Computed values

post-perovskite magnesium metagermanate (space group Cmcm) / r2SCAN / orientationally averaged electronic relative permittivity εr,∞: 3.648 / isotropically averaged refractive index n(λ → ∞): 1.910; vs observed: MgGeO3 (phase not stated): refractive index 1.741 (at 589 nm, least principal value)